Task: estimate the r²SCAN result for ZrNbN2 (P63/mmc).
Answer: formation energy -1.5 eV atom⁻¹

Task: estimate the r2SCAN+U result for Cs2TlNiF6 (R-3m).
Answer: formation energy -2.5 eV atom⁻¹

Q: What does r2SCAN+U give for SrLaNiO4 (Cmmm)?
A: The formation energy is -2.7 eV atom⁻¹.

In experiments on WOCl3 (phase not stated), the formation enthalpy is -1.439 eV/atom (single crystal).
Q: What does r2SCAN+rVV10 give for WOCl3 (Imm2)?
A: The formation energy is -1.5 eV atom⁻¹.

Q: What does r²SCAN give for CsClF (I4/mcm)?
A: The formation energy is -1.9 eV atom⁻¹.

Experiment gives SrF2 (Fm-3m) a formation enthalpy of -1216 kJ/mol (298 K).
Task: estimate the r²SCAN result for SrF2 (Pnma).
Answer: formation energy -4.2 eV atom⁻¹

Task: estimate the r2SCAN+rVV10 result for CsLu2Se6 (Immm).
Answer: formation energy -1.3 eV atom⁻¹

Task: estimate the r²SCAN result for NbW2MoB4 (Amm2).
Answer: formation energy -0.5 eV atom⁻¹

Q: What does GGA-PBE give for LiZrIrSn (F-43m)?
A: The formation energy is -0.8 eV atom⁻¹.

Q: What does r2SCAN+rVV10 give for La2GeCl2 (P-3m1)?
A: The formation energy is -2.0 eV atom⁻¹.

Q: What does r²SCAN give for KSrCuMoO6 (F-43m)?
A: The formation energy is -2.0 eV atom⁻¹.

Task: estimate the GGA-PBEsol result for La2AlGe2 (Immm).
Answer: formation energy -0.7 eV atom⁻¹

Task: estimate the GGA-PBE result for WOs (Cmcm).
Answer: formation energy 0.2 eV atom⁻¹

Task: estimate the r2SCAN+U+rVV10 result for FeOCl·2H2O (Pmmn).
Answer: formation energy -1.1 eV atom⁻¹

Task: estimate the r²SCAN result for Be2AlF7 (R-3).
Answer: formation energy -3.6 eV atom⁻¹

As measured, VBr3 (R-3) has a formation enthalpy of -107 kcal/mol (298 K).
Task: estimate the r2SCAN+U+rVV10 result for VBr3 (P63/mcm).
Answer: formation energy -1.0 eV atom⁻¹

Task: estimate the GGA-PBE result for Tm2Ir5B2 (R-3m).
Answer: formation energy -0.7 eV atom⁻¹

Q: What does r²SCAN give for Mo4TcGeB2 (I4/mcm)?
A: The formation energy is -0.3 eV atom⁻¹.

Task: estimate the r²SCAN result for GdHg5 (P6322).
Answer: formation energy -0.2 eV atom⁻¹

Q: What does r²SCAN give for ZnCN2 (P63/mmc)?
A: The formation energy is -0.1 eV atom⁻¹.

Q: What does r²SCAN give for RbPb2 (Imma)?
A: The formation energy is -0.2 eV atom⁻¹.

Q: What does HSE give for LiCuP2O6 (C2/c)?
A: The formation energy is -2.0 eV atom⁻¹.

In the lab, Li2BeF4 (R-3) shows a formation enthalpy of -544.25 kcal/mol (298 K).
Q: What does r2SCANh give for Li2BeF4 (I-42m)?
A: The formation energy is -3.3 eV atom⁻¹.

Q: What does r²SCAN give for Ca2Cu3O5 (Cmmm)?
A: The formation energy is -1.7 eV atom⁻¹.

Q: What does r2SCAN+rVV10 give for TaCI (C2/m)?
A: The formation energy is -0.2 eV atom⁻¹.

Q: What does r2SCAN+rVV10 give for CsZn3AlSe5 (P2221)?
A: The formation energy is -1.0 eV atom⁻¹.

Task: estimate the r2SCAN+U result for Sr2CoIrO6 (C2/m).
Answer: formation energy -2.0 eV atom⁻¹

Task: estimate the r²SCAN result for Na3MnO4 (Pmn21).
Answer: formation energy -1.9 eV atom⁻¹

Task: estimate the r²SCAN result for MgCrSi2 (P4/mmm).
Answer: formation energy 0.1 eV atom⁻¹

Task: estimate the r²SCAN result for TcO(SO4) (C2/c).
Answer: formation energy -1.4 eV atom⁻¹

Task: estimate the r²SCAN result for CaPbN2 (R-3m).
Answer: formation energy -0.1 eV atom⁻¹

Task: estimate the r²SCAN result for SrTaCrB6 (Imm2).
Answer: formation energy -0.4 eV atom⁻¹